* CeRhGa (0 0 1) (Pnma): r²SCAN WF 2.15 eV
* PrNi2Bi2 (1 0 0) (P4/nmm), non-spin-polarized: r²SCAN WF 3.93 eV
* CaFeC (P4/nmm), (001) surface: r2SCAN+rVV10 WF 3.69 eV
* B2 OsAl (2 1 1): r²SCAN WF 4.99 eV
* ZrCu2Cd (1 1 1) (Fm-3m): r²SCAN WF 4.38 eV
* LiPdBi (F-43m), (110) surface: r²SCAN WF 4.10 eV
* CaPd4P3 (0 1 0) (Pnma): r²SCAN WF 4.47 eV
* FeB-type YNi (0 0 1), non-spin-polarized: r²SCAN WF 3.01 eV
* Nb5Ge3 (I4/mcm), (102) surface: r2SCAN+rVV10 WF 4.22 eV
* CeNi2As2 (I4/mmm), (116) surface: r²SCAN WF 3.65 eV
* Nb2NiP (0 1 2) (P21/m), non-spin-polarized: r²SCAN WF 4.29 eV
* Nb6GeSb (2 1 1) (Pm-3): r²SCAN WF 3.77 eV
* Nb2B (3 1 2) (I4/mcm): r²SCAN WF 3.82 eV
* SrPt2As2 (P21/c), (101) surface: r2SCAN+rVV10 WF 4.10 eV
* Ba2Mg2Al15 (10-11) (R-3m): r²SCAN WF 3.43 eV
* ScIr3B (1 1 1) (Pm-3m): r2SCAN+rVV10 WF 5.20 eV
* Sc5S2 (C2/c), (510) surface: r2SCAN+rVV10 WF 3.61 eV
* Nb5Si3N (P63/mcm), (11-22) surface: r²SCAN WF 4.16 eV
* MgPd2Ag (I4/mmm), (114) surface: PBEsol WF 4.53 eV
* Nb5Ga2Sb (1 0 0) (I4/mcm): r²SCAN WF 3.94 eV
* TlPb4Se5 (1 1 0) (I4/mmm): r2SCAN+rVV10 WF 4.53 eV
* Hf4PdC3 (01-18) (R-3m): r²SCAN WF 3.74 eV
* CeRu2B2 (1 1 0) (Fddd): r²SCAN WF 4.26 eV
* BaCu4As2 (0001) (R-3m): r²SCAN WF 4.02 eV